DFT results

| Compound | System | Method | Seebeck coefficient α (no doping, 300 K) [μV K⁻¹] |
|---|---|---|---|
| Heusler Ru2SnTi | temperature: 300 | a constant relaxation time in r²SCAN with spin-orbit coupling | 157 |